Within ωB97M-V//ωB97X-D3(BJ), the gas-phase dissociative ionization e⁻ + Sn(SiMe3)Cl3 → Sn(SiMe3)Cl2 + Cl⁺ + 2 e⁻ (remark: not checked against measurements) is found to have a thermodynamic threshold (T = 0 K) of 16.73 eV. An ordered monolayer of the thiol C6H5F9S (R-SH → RS* + ½ H2, R = 1H,1H,2H,2H-perfluorohexyl) on Mo(110) (clean surface) (3.58 molecules/nm², 1 per cell) was studied in BEEF-vdW on rev-vdW-DF2 geometries (remark: this kind of calculation missed its lab check; such changes were mostly too negative), where its work function shift relative to the uncoated surface equals 0.25 eV. gaseous BF2(PMe3) (name: difluoro(trimethylphosphine)boron) was studied in ωB97M-V//ωB97X-D3(BJ) (remark: not checked against measurements), where its electron affinity (adiabatic, anion in loosely held pieces) equals 0.56 eV. Within transition-state theory on rev-vdW-DF2//r2SCAN+rVV10, the reaction Mo(C6H6)2 → Mo(C6H6)* + C6H6 at a full inhibitor layer of acetic acid (bound by AcOH + OH* → C2H3O2* + H2O; 5.4 per nm²), less one molecule per cell, on amorphous Al₂O₃ with 7.2 OH per 100 Å² of surface (cell footprint 1.11 nm², gas pressure set to 10 Pa) (remark: not checked against measurements; a lower path may exist; an unconfirmed saddle; one patch of a glass that a learned potential made; the reference layer relaxed to a lower form; the slab has a lower form; with estimated vibrations) is found to have an Arrhenius activation energy at 250 °C, relative to the adsorbed state of 1.77 eV and a log10 of the surface reaction rate constant relative to the adsorbed state, k in s⁻¹, T = 250 °C of -5.3. Within r2SCAN, an O atom (bonded to 1 In and 3 Zn; to 2 In and 2 Zn without the defect; 2.95 Å from the defect) at interstitial H (charge -1; as H on metal; nearest metals Zn at 1.7 Å, Zn at 1.8 Å, Ga at 3.3 Å, In at 3.5 Å and In at 3.6 Å) in amorphous InGaZnO4 of low density (5.24 g/cm³) (remark: such values missed their lab check; a learned potential made the glass; usually not the lowest form at this charge; includes a lasting rearrangement of the glass) is found to have a NQCC C_Q for ¹⁷O of 3.13 MHz and an EFG asymmetry parameter η of 0.89. The reaction [C6H17N2Si]* + MoO2Cl2 → Cl* + [C6H17N2Si]MoO2Cl* at a full inhibitor layer of bis(dimethylamino)dimethylsilane (bound by SiMe2(NMe2)2 → SiC6H17N2* + ½ H2; 1.9 per nm²) on bare (0001) face of ruthenium (cell footprint 1.57 nm², gas pressure set to 10 Pa) was studied in transition-state theory on r2SCAN+rVV10 (remark: not checked against measurements; from a constrained structure, not a true saddle; the adsorbed precursor is ionized, so this holds only at about one per cell; with estimated vibrations), where its log10(A / s⁻¹) for the reaction from the adsorbed state at 400 °C equals 12.3 and its log10 of the surface reaction rate constant relative to the adsorbed state, k in s⁻¹, T = 400 °C equals 5.5. The removal of one surface atom as HfF4(g) on rearranged form of amorphous HfO2 with F, after adsorbing 1.7 HF per nm² (1.20 nm² cell) was studied in r2SCAN+rVV10 (remark: not checked against measurements; a rebuilt layer, which a real surface needn't reach; an upper bound; one patch of a glass that a learned potential made), where its minimum removal energy over the sites sampled, any ligands coming from the surface equals 4.25 eV. An O atom (neighbours Ga at 1.87 Å (which has 5 O), Ga at 1.99 Å (5 O), In at 2.08 Å (6 O); 2.54 Å from the defect) at interstitial H (charge -1; as H on metal; nearest metals In at 1.9 Å, In at 1.9 Å, Ga at 2.5 Å, Ga at 2.6 Å and In at 3.2 Å) in amorphous InGaO_x (In/Ga = 2/1) was studied in LAK on r2SCAN geometries (remark: such values missed their lab check; a learned potential made the glass; usually not the lowest form at this charge; includes a lasting rearrangement of the glass), where its NQCC C_Q for ¹⁷O equals 4.77 MHz and its EFG asymmetry parameter η equals 0.53. Tetrakis(dimethylamido)hafnium adsorbed on a full inhibitor layer of butanal (bound by butanal → C4H7O* + ½ H2; 5.6 per nm²), less one molecule per cell, on clean TiN(100) (in-plane cell area 1.78 nm²) was studied in optB88-vdW//r2SCAN+rVV10 (remark: not checked against measurements), where its molecular E_ads, negative for exothermic adsorption equals -1.04 eV. Within r2SCAN + harmonic transition-state theory, trivalent Si center back-bonded to two Si atoms and one O atom near the Si(001)/SiO₂ interface (1.2 Å into the Si from interface 1, total charge 0, reaction: Si• + HF → Si-F + H) (remark: one path at one site in one model; the released atom ends up bonded, not free; more than one step, with one saddle converged; only H's modes are counted, with one too many at the saddle; no tunnelling; not checked against measurements) is found to have a forward H/D kinetic isotope effect at 125 °C of 4.3, a forward H/D kinetic isotope effect at 400 °C of 2.1, a kinetic isotope effect on the reverse rate constant, kH/kD, at 125 °C of 1.9 and a kinetic isotope effect on the reverse rate constant, kH/kD, at 400 °C of 1.3. an O vacancy in a sandwich of amorphous Al₂O₃ between TaN(001) electrodes (in a-Al₂O₃, 3.9 Å from the outermost atomic plane of the electrode at interface 1, coordinated by 4 Al, 8.0×10¹³ cm⁻²) was studied in LAK (remark: one site in one model; includes another atom's leaving its site; includes a wider rearrangement of the stack; not checked against measurements), where its E^f at EF of the metal electrode, vs. O₂ molecules equals 6.00 eV and its reaction energy for moving this site's oxygen atom to the nearer interface (negative = exothermic) equals 0.60 eV. Migration of the Cl interstitial in Al₃Ti (space group I4/mmm) was studied in RPBE on rescaled r2SCAN geometries (remark: not checked against measurements), where its migration energy Em within the (001) plane excluding ZPE equals 0.30 eV and its migration energy Em within the (001) plane including r2SCAN ZPE equals 0.27 eV. Within r2SCAN+rVV10, the coincidence interface of Cu(111) with two sheets of graphene (coincidence lattice of 12:13 surface meshes, azimuthal rotation 16.1°, graphene strained by -1.5% and -1.5%) (remark: an idealized interface) is found to have a lowest formation energy of an interfacial Cu vacancy (against bulk Cu) of 0.91 eV and a lowest formation energy of an interfacial Cu interstitial (against bulk Cu) of 0.85 eV. A Li substitutional on Ga (Li(Ga)) in GaN (defect charge -2, conc. 1E20 cm-3, w/o free-carrier scattering, directional avg.) was studied in r2SCAN + T-matrix and Boltzmann transport (remark: this method missed its lab check on dopants that give free carriers; the defect's scattering is probably a little low), where its thermal conductivity (lattice part, 200 K) equals 198 W/mK, its thermal conductivity (lattice part, 400 K) equals 101 W/mK and its thermal conductivity (lattice part, 600 K) equals 70.6 W/mK. RuCl₂(CO)(ads) → RuCl(CO)(ads) + Cl(ads) on Al-terminated RuAl(100) was studied in optB88-vdW//rev-vdW-DF2 (remark: the same calculation in rev-vdW-DF2 missed its lab check), where its activation barrier relative to the adsorbed reactant equals 0.13 eV. an additional Pb atom in F-doped silica glass (SiOF) with 7% F (averaged over the lowest-energy site in each cell) was studied in HSE06 on r2SCAN geometries (remark: not checked against measurements; the glass is a bond-switching model), where its trap level Et − Ev (+/2+) equals 3.31 eV and its trap level Et − Ev (0/+) equals 5.22 eV. Within r2SCAN+rVV10, single K atom on freestanding pristine monolayer HfSe₂ in the 1T phase (where the atom settles on the sheet) (remark: the spin state depends on the k-mesh) is found to have a local magnetic moment on the K atom from Hirshfeld partitioning of 0.00 Bohr magnetons and a total magnetisation of 1 Bohr magnetons. Within B2GP-PLYP-D3(BJ)//ωB97X-D3(BJ), the gas-phase DEA channel Al(NCO)₂ + e⁻ → Al(NCO)⁻ + NCO (remark: not checked against measurements) is found to have a thermodynamic threshold (T = 0 K) of 3.17 eV. Within binary-encounter-Bethe (BEB) theory on Hartree-Fock orbitals with an ωB97M-V threshold, gaseous TaH (name: tantalum monohydride) (remark: not checked against measurements; its ionization threshold is unsure; Hartree-Fock's electronic state may differ from DFT's; a ground state's spin is unsure) is found to have an electron-impact total ionization cross section (TICS) at 50 eV of 6.77 Å², an electron-impact total ionization cross section (TICS) at 70 eV of 6.56 Å², an electron-impact total ionization cross section (TICS) at 100 eV of 5.99 Å², an electron-impact total ionization cross section (TICS) at 200 eV of 4.43 Å², an electron-impact total ionization cross section (TICS) at 500 eV of 2.49 Å² and an electron-impact total ionization cross section (TICS) at 1000 eV of 1.49 Å². Tricarbonyl(trimethylenemethane)ruthenium adsorbed on a full inhibitor layer of trichloro(propyl)silane (bound by Si(nPr)Cl3 → SiC3H7Cl2* + Cl*; 2.0 per nm²), less one molecule per cell, on bare (111) face of copper (in-plane cell area 1.48 nm²) was studied in transition-state theory on rev-vdW-DF2//r2SCAN+rVV10 (remark: not checked against measurements; with estimated vibrations), where its Ea(molecular desorption, 250 °C) in the Arrhenius rate law equals 0.61 eV, its log10 k_des (k_des in s⁻¹) for desorption of the intact molecule at 150 °C equals 10.4, its log10 k_des (k_des in s⁻¹) for desorption of the intact molecule at 250 °C equals 11.8 and its log10 k_des (k_des in s⁻¹) for desorption of the intact molecule at 350 °C equals 12.7. Within detailed balance with unit sticking on optB88-vdW//rev-vdW-DF2, AlH(CH3)2 adsorbed on Al/Co-terminated CoAl(110) (remark: the same calculation in rev-vdW-DF2 missed its lab check on binding energies; some starts fell apart, so it may be short-lived) is found to have a base-10 logarithm of the desorption rate constant in s⁻¹ at 200 °C of -9.0, a base-10 logarithm of the desorption rate constant in s⁻¹ at 300 °C of -4.5 and a base-10 logarithm of the desorption rate constant in s⁻¹ at 400 °C of -1.4. Within transition-state theory on HSE06-D3(BJ)//r2SCAN+rVV10 with a ωB97M-V cluster correction, the reaction GeH4(g) + Cl* → H* + GeH3Cl(g) (exchange with a surface group; the two bonds swap partners) at a surface Ge atom on Ge(111):Cl (in-plane supercell area 1.25 nm²) (remark: not checked against measurements) is found to have a log10 of the reaction rate per free site in s⁻¹ from the gas at 1 Torr and 300 °C of -14.2, a log10 of the reaction rate per free site in s⁻¹ from the gas at 1 Torr and 400 °C of -11.7, a log10 of the reaction rate per free site in s⁻¹ from the gas at 1 Torr and 500 °C of -9.8 and a lg(k/s⁻¹), adsorbed state → TS, at 300 °C of -6.8. Within CCSD(T)//ωB97X-D3(BJ), the gas-phase dissociative electron attachment e⁻ + Cu(NH2)2 → Cu(NH2)⁻ + NH2 (remark: not checked against measurements) is found to have a thermodynamic threshold (T = 0 K) of 1.95 eV. an isolated pair of neutral B and Br atoms (lowest electronic state found, the interaction energy over the bare nuclei's repulsion) was studied in scalar-relativistic r2SCAN (remark: not checked against measurements), where its Coulomb screening factor for atoms 0.9 Å apart equals 0.0207, its Coulomb screening factor for atoms 1 Å apart equals 0.0140, its Coulomb screening factor for atoms 1.1 Å apart equals 0.00881, its Coulomb screening factor for atoms 1.2 Å apart equals 0.00495, its Coulomb screening factor for atoms 1.3 Å apart equals 0.00215 and its Coulomb screening factor for atoms 1.4 Å apart equals 0.000156.